- a-InGaZnO<sub>4</sub> (low density, 4.75 g/cc), O atom (bonded to 2 In and 1 Zn at 1.82 to 2.12 Å), quenched, defect-free, sample ID 7: HSE06 on r2SCAN geometries (remark: such values missed their lab check; a learned potential made the glass; the sign means little, as η is near 1) NQCC C_Q for ¹⁷O 2.87 MHz